{"formula": "SiSiSi adsorbed on the Ru(0001) surface", "xc": "rev-vdW-DF2", "remark": "an adsorbate's atoms are at most weakly bonded to each other; some starts fell apart, so it may be short-lived", "shortest bond from adsorbate Si to surface Ru [Å]": 2.39, "longest Si-Si bond length within the adsorbate [Å]": 2.73}
{"formula": "cyclo[C(CH2CH3)(SiH3)CHCHCHCH] adsorbate on the Ru/Si-terminated (110) facet of RuSi (CsCl type)", "xc": "rev-vdW-DF2", "shortest bond from adsorbate Si to surface Ru [Å]": 2.44, "shortest bond from adsorbate Si to surface Si [Å]": 2.66, "shortest bond from adsorbate H to surface Ru [Å]": 1.69, "shortest bond from adsorbate C to surface Ru [Å]": 2.26, "longest C-C bond length within the adsorbate [Å]": 1.57, "C-Si bond length within the adsorbate [Å]": 1.96}